Within HISS+SOC, monoclinic Al2Ga3InN6 (C2) is found to have an electron band mass of 0.26 m_e. Within OFR2, a neutral Pt vacancy (next to 4 Ni and 8 Pt) in Pt4NiAu (P4/mmm) (24-atom cell) is found to have a N(E) within ~0.4 eV of EF of 1.159 states/eV per atom, a spin polarization near EF of -12.43 %, a total spin magnetic moment of the cell of 4.989 μB and a largest single-site spin moment (m_max) of 0.792 μB. FrSnBr3 (Pm-3m) was studied in PET-MAD-S 1.6+D3(BJ) (machine-learned potential), where its formation energy equals -1.52 eV per atom. Ni substituting for Li in CsLi2BiBr6 (R-3) (1 in 6) was studied in PBEsol, where its substitution energy E_sub equals 3.91 eV. Within r²SCAN, monoclinic W2SrS6 (C2/m) is found to have a volume per atom of 23.9 Å3/atom. A neutral magnesium-on-nickel antisite (Mg_Ni) in C15b Ni4LaMg (cell size N_atoms = 24) was studied in LDA, where its N(E) within ~0.4 eV of EF equals 0.778 states/eV per atom. Within LAK, the neutral germanium vacancy (V_Ge) (site 1 of 2) in trigonal Ge3Si3N8 (P3) (cell size N_atoms = 28) is found to have a total spin magnetic moment of the cell of 4 μB and a largest single-site spin moment (m_max) of 0.699 μB. cubic PdSeS (P213) was studied in MACE-MPA-0 (machine-learned potential), where its formation energy equals -0.22 eV per atom.